* methylated amorphous SiO<sub>2</sub> with 2.8 × 10¹⁴ Si-CH<sub>3</sub>/cm² and 1.4 × 10¹⁴ OH/cm² (SiOCH model), bis(2,4-dimethylpentadienyl)ruthenium adsorbed on a full inhibitor layer of acetic acid (bound by AcOH + OH* → C2H3O2* + H2O; 0.7 per nm²), 1.45 nm² cell: HSE06-D3(BJ)//r²SCAN+rVV10 (remark: not checked against measurements; one patch of a glass that a learned potential made; the slab may have a lower form) molecular adsorption energy (negative if bound) -0.72 eV
* Pb<sub>2</sub>ZrTiO<sub>6</sub> [R3m, no. 160], tin atom occupying a lead lattice site (SnPb), on the 3a site with 9 O neighbours at a mean 2.77 Å: r²SCAN with HSE06 band edges E<sub>ZPL</sub> (electron capture, initial charge +2) 2.18 eV, reorganisation energy λ for electron capture by a centre of charge +2 1.45 eV, average vibrational quantum for electron capture by a centre of charge +2 44 meV, lower bound to the Huang-Rhys S factor for electron capture at a centre in charge state +2 32.8, classical electron capture barrier ΔE<sub>b</sub> (initial charge +2) 0.09 eV, spectral width of the emission at T = 300 K (e⁻ capture, initial q = +2) 0.72 eV
* H-terminated Si(001)-(2×1) except at the reaction site, reaction SiHCl(g) → SiHCl* (addition to dangling bonds; the Si atom bridges the two sites) at the two atoms of one dimer (bare Ge and bare Ge), 2.36 nm² cell: rev-vdW-DF2//r²SCAN+rVV10 (remark: r2SCAN+rVV10 missed its lab check on barriers; a barrierless path may exist; other bonds change too) backward reaction barrier 0.22 eV
* non-crystalline InGaZnO<sub>4</sub>, In atom (neighbours O at 2.08, 2.11, 2.20, 2.24, 2.25 and 2.41 Å; nearest metal Zn at 2.99 Å; 4.59 Å from the defect) at an O vacancy (charge +1; the missing O was bonded to 2 Ga and 1 Zn; nearest metals Ga at 1.7 Å, Zn at 1.9 Å, In at 2.8 Å, Ga at 2.8 Å and In at 3.4 Å): LAK on r²SCAN geometries (remark: not checked against measurements; a learned potential made the glass; the isotropic part lacks core polarization; this form is never the stable one in HSE06) ¹¹⁵In hyperfine tensor average (A<sub>xx</sub> + A<sub>yy</sub> + A<sub>zz</sub>)/3 100 MHz, principal value of A(¹¹⁵In) with the smallest magnitude 98.0 MHz, ¹¹⁵In A-tensor principal value (middle by absolute value) 98.0 MHz, principal ¹¹⁵In hyperfine coupling constant of greatest magnitude 105 MHz
* HfZrO<sub>4</sub> [Cmmm, no. 65], interstitial arsenic atom (As<sub>i</sub>): HSE06 (remark: a lower state may be missing; a charge may not be stable; the host's gap may be too narrow; this method missed its lab check) transition level ε(4-/3-) measured from the VBM 4.91 eV, transition level ε(4-/3-) measured down from the CBM 0.41 eV
* reaction CH3N* → CH2N* + H* on tetragonal WSi2(112): non-spin-polarized r²SCAN+rVV10//rev-vdW-DF2 (remark: the same calculation in rev-vdW-DF2 missed its lab check; these minima needn't be the lowest) E<sub>a</sub>,fwd (from the adjacent pre-TS minimum) 1.331 eV, intrinsic reverse barrier from the local minimum adjoining the transition state on the product side 0.656 eV
* atomic chlorine adsorbed on Si-terminated NiSi<sub>2</sub>(111): detailed balance with unit sticking on optB88-vdW//rev-vdW-DF2 (remark: the same calculation in rev-vdW-DF2 missed its lab check on binding energies) log10 of the rate constant for desorption in s⁻¹ at 200 °C -23.5, log10 of the rate constant for desorption in s⁻¹ at 300 °C -16.9, log10 of the rate constant for desorption in s⁻¹ at 400 °C -12.4
* shandite Rh<sub>3</sub>Tl<sub>2</sub>S<sub>2</sub>, r2SCAN structure: LAK + Boltzmann transport with a constant mean free path (remark: the same calculation in r2SCAN missed its lab check) ordinary low-field Hall coefficient R<sub>H</sub> for B ∥ a at 295 K (negative for electrons) 3.49 ×10⁻¹⁰ m³/C, ordinary weak-field Hall coefficient at 295 K with the field along the c axis (negative for electron-like carriers) 7.66 ×10⁻¹⁰ m³/C, ordinary Hall effect (OHE) coefficient averaged over orientations at 295 K (weak field, negative for electrons) 4.88 ×10⁻¹⁰ m³/C
* gaseous AsH2(OiPr), name: isopropoxyarsine: B2GP-PLYP-D3(BJ)//ωB97X-D3(BJ) (remark: not checked against measurements) vertical ionization energy 10.08 eV
* a bilayer of WSSe (S-W-Se from the bottom) on MoSe2 in AbA BaB stacking, sites lettered from the bottom, anions in capitals, strained to a common lattice: rev-vdW-DF2 (remark: not checked against measurements) E<sub>VBM</sub> − E<sub>vac</sub> (top side) -4.756 eV, CBM vs. vacuum (top surface) -3.669 eV
* pre-reaction complex for the gas-phase abstraction reaction Zn(CH<sub>3</sub>)<sub>2</sub> + OH → Zn(CH<sub>2</sub>)(CH<sub>3</sub>) + H<sub>2</sub>O, doublet: ωB97X-D3(BJ) entropy relative to the separated reactants at 298 K and 1 bar -100.3 J/(mol K), Zn–O bond length (additional bond between the reactants) 1.80 Å, Mayer bond index of the additional Zn–O bond joining the two reactants 0.94, overall charge on the first reactant's atoms by Hirshfeld (stockholder) partitioning 0.35 e, fragment spin population of reactant 1 0.99
* C11b MoSi<sub>2</sub> (112)[1-10] symmetric tilt GB with Ru on Si sites, 1.22 solute atoms per nm²: r²SCAN minimum Ru–Si separation 2.29 Å, minimum Ru–Mo separation 2.62 Å, Bader charge on the ruthenium solute -0.61 e, solute-induced expansion normal to the boundary (relative to the clean boundary) 0.01 Å
* isolated Co adatom at the B-type step (triangular microfacet) on Pt(111): transition-state theory on RPBE with PBEsol's prefactor (remark: the same calculation in r2SCAN+rVV10 missed its lab check on barriers) k<sub>hop</sub>,down per path (T = 25 °C) 290000 s⁻¹, k<sub>hop</sub>,down per path (T = 100 °C) 7.5e+06 s⁻¹, k<sub>hop</sub>,down per path (T = 250 °C) 3e+08 s⁻¹, k<sub>hop</sub>,down per path (T = 400 °C) 2.3e+09 s⁻¹
* SnO<sub>2</sub>:Ta (P42/mnm, 3.12% of Sn sites, [Ta] = 8.6×10²⁰ cm⁻³), periodic array of neutral dopants, at the undoped r2SCAN lattice, no spin-orbit coupling: r²SCAN (remark: the same calculation in HSE06 missed its lab check; the Fermi level is uncertain) E<sub>F</sub> − E<sub>VBM</sub> 2.948 eV, energy upshift ΔE of the fundamental absorption edge 1.325 eV
* ZrO<sub>2</sub> [P4<sub>2</sub>/nmc, no. 137], tetragonal structure, in tension along [001], other stresses relaxed: r²SCAN (remark: past the first instability in r2SCAN) true tensile stress at 20% strain 17.8 GPa, true tensile stress at 22.5% strain 17.1 GPa
* bare Mo(110), surface Mo atom (bonded to 10 Mo, and to 2 F of the adsorbate; level with the adsorbate-free surface's top heavy atom; one of 2 alike) beside the adsorbed product of the step WF4* → WF3* + F* (earlier: WF6 dissociates at its bond to F, then the fragment gives F to the face), coverage 0.89 per nm²: r²SCAN on r²SCAN+rVV10 geometries (remark: the product may have lower forms) ground-state QTAIM charge of Mo 0.38 e, Bader charge on core-ionised Mo, counting the hole's positive charge -0.03 e
* gaseous BCl2(NHtBu)⁻, doublet, anion of: (tert-butylamino)dichloroborane: ωB97X-D3(BJ) (remark: the ion is at best metastable) zero-point vibrational energy (ZPVE) 3.910 eV
* vapor-phase conversion of Ta(CH<sub>3</sub>)<sub>3</sub>Cl<sub>2</sub> and Al(CH<sub>3</sub>)<sub>3</sub> into Ta(CH<sub>3</sub>)<sub>4</sub>Cl and Al(CH<sub>3</sub>)<sub>2</sub>Cl by exchange of ligands: ωB97X-D3(BJ) internuclear separation of the reacting Ta–Cl bond in the first reactant 2.33 Å, Mayer bond order of the reacting Ta-Cl bond in the first reactant 1.11, Hirshfeld atomic charge on tantalum in reactant 1 0.68 e, Al–C bond length (reacting bond, second reactant) 1.96 Å, second-reactant Mayer bond order for the Al–C bond that undergoes reaction 1.05, net atomic charge of Al in the second reactant from Hirshfeld analysis 0.59 e
* otherwise H-covered Si(001)-2×1, with one C atom just under the site, reaction SiHCl3(g) → SiHCl2* + Cl* (dissociative adsorption) at the two atoms of one dimer (bare Si and bare Si), 2.36 nm² cell: transition-state theory on HSE06-D3(BJ)//r²SCAN+rVV10 with a ωB97M-V cluster correction (remark: r2SCAN+rVV10 missed its lab check on barriers) log₁₀ of the rate of crossing the barrier from the gas, per free site, in s⁻¹, at p = 1 Torr and T = 400 °C 3.3, log₁₀ of the rate of crossing the barrier from the gas, per free site, in s⁻¹, at p = 1 Torr and T = 600 °C 2.9, log₁₀ of the rate of crossing the barrier from the gas, per free site, in s⁻¹, at p = 1 Torr and T = 800 °C 2.7, log₁₀ of the rate of crossing the barrier from the gas, per free site, in s⁻¹, at p = 1 Torr and T = 1000 °C 2.5, log k (base 10, s⁻¹) referenced to the adsorbed state, T = 400 °C 10.5, log k (base 10, s⁻¹) referenced to the adsorbed state, T = 600 °C 10.8
* GeAsSe [Pnna, no. 52], interstitial ruthenium atom (Ru<sub>i</sub>): r²SCAN+rVV10 nearest-neighbor Ru-As distance (charge state +2) 2.27 Å, nearest-neighbor Ru-As distance (charge state +1) 2.27 Å, nearest-neighbor Ru-As distance (charge state 0) 2.27 Å, nearest-neighbor Ru-As distance (charge state -1) 2.29 Å, nearest-neighbor Ru-Ge distance (charge state -3) 2.43 Å
* the reaction cyclo[CH(SiI)CHCHCHCH]* → (Cp)* + SiI* on Ni/Si-terminated NiSi(111): RPBE//rev-vdW-DF2 (remark: the barrier may be too low, as DFT didn't follow the whole path) activation barrier relative to the adsorbed reactant 0.38 eV
* non-crystalline Si<sub>3</sub>N<sub>4</sub> with 4.3 surface NH<sub>2</sub> and 4.3 surface NH per square nanometer, HfCl4 adsorbed on a full inhibitor layer of methanesulfonic acid (bound by MeSO3H + NH2* → CH3SO3* + NH3; 3.4 per nm²), less one molecule per cell,, 1.16 nm² cell: r²SCAN+rVV10 (remark: a better pose may have been missed; one patch of a glass that a learned potential made; the slab has a lower form) d(Cl_ads–H_surf), shortest 2.57 Å, minimum Hf(molecule)–O(inhibitor) distance 2.22 Å, z(Hf, precursor) − z(top heavy atom, undisturbed layer) 0.7 Å, total Bader charge of the adsorbed molecule -0.04 e
* CF<sub>3</sub> adsorption complex on clean Rh(111), coverage 1.01 per nm², intact: r²SCAN+rVV10 E<sub>def</sub>,surf 0.08 eV, deformation energy of the adsorbate 0.32 eV, interaction energy of the strained adsorbate and surface in the distortion/interaction analysis -2.82 eV, nonlocal correlation contribution to the adsorption energy (dispersion) -0.26 eV, zero-point vibrational energy difference upon adsorption 0.02 eV, highest harmonic wavenumber of the adsorbate 1014 cm^-1
* HCl on the aminated (001) surface of monoclinic HfO<sub>2</sub>, carrying 3.8 bridging NH<sub>2</sub> and 3.8 bridging OH groups per nm², coverage 0.95 per nm², intact: r²SCAN+rVV10 (remark: the surface is metastable, as it has a lower form; at best metastable, as a reacted form is lower in r2SCAN+rVV10) Cl-H(ads)···O hydrogen bond length (shortest, H···O) 1.73 Å, largest change in Cl–H bond distance upon adsorption 0.048 Å